At the DFT-r2SCAN level, SnAl₄Co₅ [P4/mmm] (remark: without LO-TO splitting) shows a maximum zone-center phonon frequency (no LO-TO splitting) of 426 1/cm.
According to DFT-r2SCAN, PbHgKCs [Ama2] (remark: without LO-TO splitting) has a maximum zone-center phonon frequency (no LO-TO splitting) of 134 1/cm.
According to HSE06+D3(BJ), C₈H₆F₃NO [P-1] (P = 4.5 GPa) (remark: without LO-TO splitting) has a maximum zone-center phonon frequency (no LO-TO splitting) of 3498 1/cm.
At the MACE-MPA-0 (machine-learned potential) level, Ni₈Mg [I4/mmm] (remark: without LO-TO splitting) shows a maximum zone-center phonon frequency (no LO-TO splitting) of 316 1/cm.
At the DFT-PBEsol level, Zr₆CO₂ [P-31m] (remark: without LO-TO splitting) shows a maximum zone-center phonon frequency (no LO-TO splitting) of 553 1/cm.
According to MACE-MPA-0 (machine-learned potential), HgPbS₂ [C2/m] (remark: without LO-TO splitting) has a maximum zone-center phonon frequency (no LO-TO splitting) of 228 1/cm.
According to PET-OMat-S (machine-learned potential), AlTlFe [I4mm] (remark: without LO-TO splitting) has a maximum zone-center phonon frequency (no LO-TO splitting) of 299 1/cm.
At the DFT-r2SCAN level, Mn₂SiGe [P2₁] (remark: doubtful; without LO-TO splitting) shows a maximum zone-center phonon frequency (no LO-TO splitting) of 410 1/cm.
At the DFT-PBEsol level, CsCuIrCl6 [P312] (remark: without LO-TO splitting) shows a maximum zone-center phonon frequency (no LO-TO splitting) of 340 1/cm.
At the rVV10 level, C₁₄H₂₀AgF₁₂N₂O₂ [P2/c] (remark: without LO-TO splitting) shows a maximum zone-center phonon frequency (no LO-TO splitting) of 3373 1/cm.
According to SevenNet-l3i5 (machine-learned potential), Cu2Zn2F7 [C2/m] (remark: without LO-TO splitting) has a maximum zone-center phonon frequency (no LO-TO splitting) of 549 1/cm.
According to PET-OMat-S (machine-learned potential), ZnNiFe₂C [P4/mmm] (remark: without LO-TO splitting) has a maximum zone-center phonon frequency (no LO-TO splitting) of 666 1/cm.